First-principles data

transition-state theory on r²SCAN+rVV10 predicts that the reaction Hf(NMe2)4 → Hf(NMe2)3* + NMe2* (Hf(NMe2)4 = tetrakis(dimethylamido)hafnium) at a full inhibitor layer of butyltrihydroxysilane (bound by Si(nBu)(OH)3 → SiC4H11O3* + ½ H2; 5.1 per nm²), less one molecule per cell, on clean Ru(0001) (10 Pa gas pressure, 1.57 nm² cell) (remark: not checked against measurements; from a constrained structure, not a true saddle; the final products' energy is unknown; the reference layer relaxed to a lower form; with estimated vibrations) has a log10 of the net rate per site in s⁻¹ at 150 °C, ignoring competing reactions of -41.3, a log10 of the net rate per site in s⁻¹ at 250 °C, ignoring competing reactions of -34.7 and a log10 of the net rate per site in s⁻¹ at 350 °C, ignoring competing reactions of -30.2. transition-state theory on r²SCAN+rVV10 gives the reaction [C6H6N]* + TiI4 → I* + [C6H6N]TiI3 at a full inhibitor layer of aniline (bound by aniline → C6H6N* + ½ H2; 5.4 per nm²) on clean Cu(111) (10 Pa gas pressure, 1.48 nm² cell) (remark: not checked against measurements; a lower path may exist; from a constrained structure, not a true saddle; the final products' energy is unknown; with estimated vibrations) a log10 of the net rate per site in s⁻¹ at 250 °C, ignoring competing reactions of -60.1, a log10 of the net rate per site in s⁻¹ at 400 °C, ignoring competing reactions of -46.9 and a log10 of the net rate per site in s⁻¹ at 550 °C, ignoring competing reactions of -38.4. transition-state theory on r²SCAN+rVV10 predicts that the reaction Ru(acac)3 → Ru(acac)2* + acac* (Ru(acac)3 = tris(acetylacetonato)ruthenium) on bare Pt(111) (1.67 nm² cell, gas at 10 Pa) (remark: this method missed its lab check on sticking probabilities; a higher saddle may lie on the way; a structure isn't fully relaxed; its electronic state is in doubt; the adsorbed molecule has a nearly broken bond; the product can fall back, so it assumes a further step that takes 1 s; the saddle may be that of another motion) has a log10 of the net rate per site in s⁻¹ at 150 °C, ignoring competing reactions of -2.1, a log10 of the net rate per site in s⁻¹ at 250 °C, ignoring competing reactions of -1.7, a log10 of the net rate per site in s⁻¹ at 350 °C, ignoring competing reactions of -1.4 and a log10 of the net rate per site in s⁻¹ at 450 °C, ignoring competing reactions of -1.2. transition-state theory on optB88-vdW//r²SCAN+rVV10 predicts that the reaction Hf(NMe2)4 → HfC8H24N4(H)* (in which the surface's O-H bond parts, with what it took from the surface in brackets; Hf(NMe2)4 = tetrakis(dimethylamido)hafnium) at a full inhibitor layer of octylphosphonic acid (bound by OctPO3H2 + OH* → PC8H17O3* + H* + H2O; 5.0 per nm²) on amorphous HfO2 with 6.7 OH/nm² (10 Pa gas pressure, 1.19 nm² cell) (remark: not checked against measurements; from a constrained structure, not a true saddle; one patch of a glass that a learned potential made; the final products' energy is unknown; the reference layer relaxed to a lower form; with estimated vibrations) has a log10 of the net rate per site in s⁻¹ at 150 °C, ignoring competing reactions of -122.5, a log10 of the net rate per site in s⁻¹ at 250 °C, ignoring competing reactions of -100.2 and a log10 of the net rate per site in s⁻¹ at 350 °C, ignoring competing reactions of -84.9.